Simulation summary

formula	case	method	remark	binding energy (positive if bound) relative to interstitial F 7.2 Å into the bixbyite In2O3 (Fermi level at the VBM of bixbyite In2O3) [eV]	binding energy (positive if bound) relative to interstitial F 7.2 Å into the bixbyite In2O3 (Fermi level at mid-gap of bixbyite In2O3) [eV]	binding energy (positive if bound) relative to interstitial F 7.2 Å into the bixbyite In2O3 (Fermi level at the CBM of bixbyite In2O3) [eV]
an O vacancy with added F near the interface of amorphous Al2O3 on bixbyite In2O3(001)	7.3 Å into the bixbyite In2O3 from interface 1	HSE06	one site in one model; not checked against measurements	0.40	3.00	3.27